## a single Ti adatom on Cu(100) under 1.5% of biaxial tension
transition-state theory on RPBE with r²SCAN+rVV10's prefactor results
remark: not checked against measurements; the prefactor is assumed, and may be tenfold off
atomic exchange rate per path, adatom with surface atom, at 25 °C: 76000 s⁻¹
atomic exchange rate per path, adatom with surface atom, at 100 °C: 2.6e+06 s⁻¹
atomic exchange rate per path, adatom with surface atom, at 250 °C: 1.5e+08 s⁻¹
atomic exchange rate per path, adatom with surface atom, at 400 °C: 1.4e+09 s⁻¹

## single Co adatom on Al(111) with Ge in a quarter of its top layer
transition-state theory on r²SCAN+rVV10 results
remark: not checked against measurements; the adatom is metastable, as it's lower once it enters or rearranges the surface; functionals disagree on its spin; the added element's arrangement is assumed; the prefactor is assumed, and may be tenfold off; only a scale, as the barrier is under 3 kT
atomic exchange rate per path, adatom with surface atom, at 25 °C: 1.4e+12 s⁻¹
atomic exchange rate per path, adatom with surface atom, at 100 °C: 1.9e+12 s⁻¹
atomic exchange rate per path, adatom with surface atom, at 250 °C: 2.6e+12 s⁻¹
atomic exchange rate per path, adatom with surface atom, at 400 °C: 3.2e+12 s⁻¹

## Cu/Cu(2 ML)/Pt(111) (single adatom, pseudomorphic film)
transition-state theory on PBEsol results
remark: not checked against measurements; it's partly embedded in the top layer; the added element's arrangement is assumed; the prefactor is assumed, and may be tenfold off
atomic exchange rate per path, adatom with surface atom, at 25 °C: 5.8e+10 s⁻¹
atomic exchange rate per path, adatom with surface atom, at 100 °C: 1.4e+11 s⁻¹